1. amorphous Ga-Zn oxide (Ga:Zn = 1:5), Ga atom (bonded to 5 O; to 4 O without the defect; 3.93 Å from the defect) at interstitial H (charge +1; as a hydroxyl; nearest metals Zn at 2.3 Å, Zn at 2.4 Å, Zn at 2.4 Å, Ga at 2.6 Å and Zn at 3.1 Å): r2SCAN meta-GGA (remark: not checked against measurements; a learned potential made the glass; includes a lasting rearrangement of the glass; without the cell's charged background, about 0.2 eV higher per unit of positive charge; with the core hole its sign may differ) initial-state Ga 1s binding-energy shift (relative to its element's mean in the defect-free film) 0.19 eV, initial-state Ga 1s binding-energy shift (relative to the same atom without the defect) 0.05 eV
2. a-Ga-Zn-O (cation ratio Ga:Zn = 5:1), Ga atom (bonded to 5 O; 2.92 Å from the defect) at interstitial H (charge -1; as a hydroxyl; nearest metals Ga at 2.3 Å, Ga at 2.5 Å, Ga at 2.6 Å, Zn at 2.7 Å and Ga at 2.9 Å): r2SCAN meta-GGA (remark: not checked against measurements; a learned potential made the glass; metals trap two of the electrons; without the cell's charged background, about 0.2 eV higher per unit of positive charge; with the core hole its sign may differ) initial-state Ga 1s binding-energy shift (relative to its element's mean in the defect-free film) 0.30 eV, initial-state Ga 1s binding-energy shift (relative to the same atom without the defect) 0.04 eV
3. non-crystalline In–Ga–Zn oxide with [In]:[Ga]:[Zn] = 1:4:1, Ga atom (bonded to 4 O; to 5 O without the defect; 2.88 Å from the defect) at interstitial H (charge -1; as a hydroxyl; nearest metals Zn at 2.4 Å, Ga at 2.5 Å, In at 2.6 Å, Zn at 2.7 Å and Zn at 2.7 Å): r2SCAN meta-GGA (remark: not checked against measurements; a learned potential made the glass; it may ionize in a larger cell; metals trap two of the electrons, and in HSE06 such forms are almost never as stable as charge +1; without the cell's charged background, about 0.2 eV higher per unit of positive charge; with the core hole its sign may differ) initial-state Ga 1s binding-energy shift (relative to its element's mean in the defect-free film) 0.48 eV, initial-state Ga 1s binding-energy shift (relative to the same atom without the defect) 0.56 eV
4. a-Ga-Zn-O (cation ratio Ga:Zn = 2:1), Ga atom (with a share of the trapped electrons; neighbours O at 1.89, 1.94 and 1.99 Å; nearest metal Ga at 2.44 Å; 3.18 Å from the defect) at interstitial H (charge -1; as a hydroxyl; nearest metals Ga at 2.4 Å, Zn at 2.5 Å, Zn at 2.7 Å, Ga at 3.2 Å and Ga at 3.2 Å): r2SCAN meta-GGA (remark: not checked against measurements; a learned potential made the glass; metals trap two of the electrons; without the cell's charged background, about 0.2 eV higher per unit of positive charge; with the core hole its sign may differ) initial-state Ga 1s binding-energy shift (relative to its element's mean in the defect-free film) 0.12 eV, initial-state Ga 1s binding-energy shift (relative to the same atom without the defect) -0.46 eV
5. amorphous Ga2O3, Ga atom (bonded to 4 O; 2.39 Å from the defect) at interstitial H (charge -1; as a hydroxyl; nearest metals Ga at 2.4 Å, Ga at 2.4 Å, Ga at 2.6 Å, Ga at 2.6 Å and Ga at 2.6 Å): r2SCAN meta-GGA (remark: not checked against measurements; a learned potential made the glass; metals trap two of the electrons; includes a lasting rearrangement of the glass; without the cell's charged background, about 0.2 eV higher per unit of positive charge; with the core hole its sign may differ) initial-state Ga 1s binding-energy shift (relative to its element's mean in the defect-free film) 0.00 eV, initial-state Ga 1s binding-energy shift (relative to the same atom without the defect) 0.12 eV
6. non-crystalline In–Ga–Zn oxide with [In]:[Ga]:[Zn] = 2:3:1, Ga atom (with a share of the trapped electrons; neighbours O at 1.89, 1.91 and 1.96 Å; nearest metal Ga at 2.49 Å; 2.65 Å from the defect) at interstitial H (charge -1; as a hydroxyl; nearest metals In at 2.3 Å, Ga at 2.5 Å, Ga at 2.6 Å, Ga at 2.7 Å and Zn at 3.0 Å): r2SCAN meta-GGA (remark: not checked against measurements; a learned potential made the glass; metals trap two of the electrons, and in HSE06 such forms are almost never as stable as charge +1; includes a lasting rearrangement of the glass; without the cell's charged background, about 0.2 eV higher per unit of positive charge; with the core hole its sign may differ) initial-state Ga 1s binding-energy shift (relative to its element's mean in the defect-free film) -0.02 eV, initial-state Ga 1s binding-energy shift (relative to the same atom without the defect) -0.04 eV
7. amorphous In-Ga-Zn oxide (In:Ga:Zn = 3:2:1), Ga atom (bonded to 4 O; 3.74 Å from the defect) at an O vacancy (charge 0; the missing O was bonded to 3 In and 1 Zn; nearest metals In at 1.9 Å, Zn at 1.9 Å, In at 2.1 Å, In at 3.2 Å and Zn at 3.5 Å): r2SCAN meta-GGA (remark: not checked against measurements; a learned potential made the glass; it may ionize in a larger cell; with the core hole its sign may differ) initial-state Ga 1s binding-energy shift (relative to its element's mean in the defect-free film) -0.23 eV, initial-state Ga 1s binding-energy shift (relative to the same atom without the defect) -0.04 eV
8. a-In-Ga-O (cation ratio In:Ga = 1:5), Ga atom (with a share of the trapped electrons; neighbours O at 1.87, 1.88 and 1.93 Å; nearest metal Ga at 2.41 Å; 3.5 Å from the defect) at interstitial H (charge -1; as a hydroxyl; nearest metals Ga at 2.3 Å, Ga at 2.5 Å, Ga at 2.6 Å, Ga at 2.7 Å and Ga at 2.9 Å): r2SCAN meta-GGA (remark: not checked against measurements; a learned potential made the glass; metals trap two of the electrons, and in HSE06 such forms are almost never as stable as charge +1; includes a lasting rearrangement of the glass; without the cell's charged background, about 0.2 eV higher per unit of positive charge; with the core hole its sign may differ) initial-state Ga 1s binding-energy shift (relative to its element's mean in the defect-free film) -0.39 eV, initial-state Ga 1s binding-energy shift (relative to the same atom without the defect) 0.09 eV
9. a-Ga-Zn-O (cation ratio Ga:Zn = 1:2), Ga atom (bonded to 4 O; 3.04 Å from the defect) at an O vacancy (charge 0; the missing O was bonded to 1 Ga and 2 Zn; nearest metals Ga at 1.5 Å, Zn at 1.5 Å, Zn at 1.9 Å, Ga at 3.0 Å and Zn at 3.3 Å): r2SCAN meta-GGA (remark: not checked against measurements; a learned potential made the glass; with the core hole its sign may differ) initial-state Ga 1s binding-energy shift (relative to its element's mean in the defect-free film) -0.03 eV, initial-state Ga 1s binding-energy shift (relative to the same atom without the defect) 0.16 eV
10. a-In-Ga-O (cation ratio In:Ga = 3:1), Ga atom (bonded to 4 O; 3.74 Å from the defect) at an O vacancy (charge 0; the missing O was bonded to 3 In and 1 Ga; nearest metals In at 1.8 Å, In at 2.0 Å, Ga at 2.1 Å, In at 2.7 Å and Ga at 3.7 Å): r2SCAN meta-GGA (remark: not checked against measurements; a learned potential made the glass; it may ionize in a larger cell; with the core hole its sign may differ) initial-state Ga 1s binding-energy shift (relative to its element's mean in the defect-free film) 0.24 eV, initial-state Ga 1s binding-energy shift (relative to the same atom without the defect) 0.11 eV
11. amorphous In-Ga-Zn oxide (In:Ga:Zn = 2:1:1), Ga atom (bonded to 4 O; to 5 O without the defect; 2.27 Å from the defect) at an O vacancy (charge +2; the missing O was bonded to 1 In, 2 Ga and 1 Zn; nearest metals Ga at 2.1 Å, Ga at 2.3 Å, In at 2.7 Å, Ga at 3.0 Å and Zn at 3.0 Å): r2SCAN meta-GGA (remark: not checked against measurements; a learned potential made the glass; includes a lasting rearrangement of the glass; without the cell's charged background, about 0.2 eV higher per unit of positive charge; with the core hole its sign may differ) initial-state Ga 1s binding-energy shift (relative to its element's mean in the defect-free film) 0.34 eV, initial-state Ga 1s binding-energy shift (relative to the same atom without the defect) 0.18 eV
12. non-crystalline In–Ga–Zn oxide with [In]:[Ga]:[Zn] = 1:3:6, Ga atom (bonded to 4 O; 3.51 Å from the defect) at an O vacancy holding one H (charge +1; as H on metal; the missing O was bonded to 1 In, 1 Ga and 2 Zn; nearest metals Zn at 1.9 Å, Zn at 2.0 Å, Ga at 2.4 Å, In at 2.4 Å and Zn at 2.9 Å): r2SCAN meta-GGA (remark: not checked against measurements; a learned potential made the glass; without the cell's charged background, about 0.2 eV higher per unit of positive charge; with the core hole its sign may differ) initial-state Ga 1s binding-energy shift (relative to its element's mean in the defect-free film) 0.21 eV, initial-state Ga 1s binding-energy shift (relative to the same atom without the defect) -0.07 eV